{"formula": "Hg4SSe3", "sg": "Cm", "xc": "r²SCAN", "Hg-site bond length averaged over the 4 nearest neighbours [angstrom]": 2.650}
{"formula": "monoclinic HgZnSeTe", "sg": "Cc, #9", "xc": "PBEsol", "Hg-site bond length averaged over the 4 nearest neighbours [angstrom]": 2.734}
{"formula": "monoclinic Mg3HgS3Se", "sg": "Cm, #8", "xc": "r²SCAN", "Hg-site bond length averaged over the 4 nearest neighbours [angstrom]": 2.582}